[r²SCAN] Zr6PtAs2 in P-62m, No. 189: real permittivity ε′ at 633 nm = -1.5, imaginary part of the dielectric constant at a wavelength of 633 nm = 22
[r2SCAN+U] Mn2ScInO6 in R3, No. 146: me* in the ab plane = 2.3 m0, electron effective mass me* along the c direction = 1.3 m0
[r²SCAN] Yb5Re2O12 in C2/m, No. 12: average Yb Bader charge = 2.10 e, average Re Bader charge = 2.41 e, average O Bader charge = -1.27 e
[HSE06] C14H18CuMo4N10O13 in P-1: theoretical smallest direct band-gap energy Eg,dir = 3.19 eV
[r2SCAN+rVV10] CaMgSnCl6 in P-31c, No. 163: electron density-of-states effective mass = 3.5 m0, effective conduction band density of states (300 K) = 1.7e+20 cm⁻³, energy separation to the next conduction band = 0.00 eV, effective mass of holes = 0.86 m0, DOS effective mass m*_DOS (holes) = 0.82 m0, effective density of states in the valence band at 300 K = 1.9e+19 cm⁻³
[r²SCAN] BaPt2Ge in Pnma: bare plasma frequency ωpl = 2.58 eV, Fermi velocity vF (rms) = 3.68 ×10⁵ m/s, product of resistivity and mean free path = 30.0 ×10⁻¹⁶ Ω m², lowest Drude plasma frequency = 1.82 eV, maximum plasma frequency = 3.40 eV, ρ × λ (best axis) = 17.8 ×10⁻¹⁶ Ω m²
[r2SCAN+rVV10] Ac2SiBr2 in P-3m1: energy offset between the first and second valence bands = 0.00 eV
[r²SCAN] CaPt2InSn in P21/m: 44 component of the elastic stiffness tensor in Voigt notation = 17.7 GPa, 55 component of the elastic stiffness tensor in Voigt notation = 11.4 GPa, 66 component of the elastic stiffness tensor in Voigt notation = 6.8 GPa, 15 component of the elastic stiffness tensor in Voigt notation = 8.0 GPa, 25 component of the elastic stiffness tensor in Voigt notation = -0.3 GPa, 35 component of the elastic stiffness tensor in Voigt notation = -0.9 GPa
[r²SCAN] HfCo6Al5 in Cmmm, No. 65: B0 = 172 GPa
[r²SCAN] Cu7Ag in P4/mmm, No. 123: atomic volume = 12.2 Å³/atom
[r2SCAN+U+rVV10] Zn2MnBr8 in C2/m, No. 12: shortest Zn–Br bond length = 2.33 Å, shortest Mn–Br bond length = 2.52 Å
[r²SCAN] HfTiInC in P63mc, No. 186: shortest Ti–C bond length = 2.15 Å, shortest Hf–C bond length = 2.25 Å, shortest Ti–In bond length = 3.03 Å